## interstitial C at the asymmetric 48.9° grain boundary (1 -4 0)/(-10 -2 7) (Σ51) in bcc Mo, site ranked 24 of 123 from the most stable by a learned potential, 0.81 solute atoms per nm²
RPBE results
remark: not checked against measurements
segregation energy from its most stable site in bulk Mo (negative if bound): -1.68 eV